{"formula": "Bi2 Br1 O4 Tb1", "sg": "P4/mmm", "case": "(102) facet, outermost layer O, subsurface O and Bi", "xc": "r²SCAN", "remark": "4f levels left out", "tensile surface stress averaged over directions [N/m]": 0.9}
{"formula": "Ba2 Pt1 Sr1", "sg": "Pnna", "case": "(001) facet, outermost layer a half-occupied layer of Sr, subsurface Pt", "xc": "r²SCAN", "outer atoms move out from slab middle (Sr) [Å]": -0.09}
{"formula": "Cu2 O5 S2 Sc2 Sr3", "sg": "I4/mmm", "case": "(103) facet, outermost layer Sr, subsurface CuO (out of CuScO2) and S, from the bulk band edges", "xc": "r²SCAN", "electron affinity [eV]": 0.63}
{"formula": "Be1 Cd1 Ge2 P4", "sg": "I-4", "case": "promethium at the cadmium position", "xc": "r2SCAN with HSE06 band edges", "zero phonon line (hole capture at charge -1) [eV]": 1.03, "relaxation energy (hole capture at charge -1) [eV]": 0.30, "mean phonon energy (hole capture at charge -1) [meV]": 24, "lower bound on the Huang Rhys factor (hole capture at charge -1)": 12.7, "classical barrier to nonradiative capture (hole capture at charge -1) [eV]": 0.43, "emission peak if radiative (hole capture at charge -1) [eV]": 0.73}
{"formula": "Ge1 In2 S4", "sg": "Pnma", "case": "(100) facet, outermost layer S, subsurface Ge, from the bulk band edges", "xc": "r²SCAN", "ionization energy [eV]": 5.85}
{"formula": "GaAl2N3", "sg": "Cm", "xc": "r2SCAN with HSE06 band edges", "p type limit above valence band [eV]": 0.45, "n type limit below conduction band [eV]": -0.15}
{"formula": "Sr2ZnBiP", "sg": "P21/m", "case": "Bi vacancy, in the growth that favours it most", "xc": "r2SCAN+rVV10 with HSE06 band edges", "formation energy with Fermi level at valence band top (charge +3) [eV]": 2.85, "formation energy with Fermi level at valence band top (charge +2) [eV]": 2.39, "formation energy with Fermi level at valence band top (charge +1) [eV]": 2.15, "formation energy with Fermi level at valence band top (charge 0) [eV]": 2.98}
{"formula": "GaSb-I", "case": "silicon-vacancy pair (Si_Sb–Va_Sb)", "xc": "HSE06", "remark": "Si_Sb–v_Sb(-2) can rearrange into a lower defect; the host may rearrange around Si_Sb–v_Sb(-2); Si_Sb–v_Sb can rearrange into a lower defect", "transition level above valence band (0/-2) [eV]": 0.59, "transition level below conduction band (0/-2) [eV]": 0.17}